| Formula | System | Method | Remark | log10 of the zero-point-energy-corrected forward reaction frequency in Hz (s⁻¹) at 125 °C | log10 of the zero-point-energy-corrected forward reaction frequency in Hz (s⁻¹) at 400 °C |
|---|---|---|---|---|---|
| O₂Ge-back-bonded Ge dangling bond near the GeO2/Ge(001) interface of model 2 | 1.1 Å into the amorphous GeO2 from interface 1, total charge 0, reaction: Ge-H → bare Ge + H on a nearby anion | RPBE + transition-state theory with a kT/h prefactor | one path at one site in one model; not checked against measurements | 4.1 | 8.0 |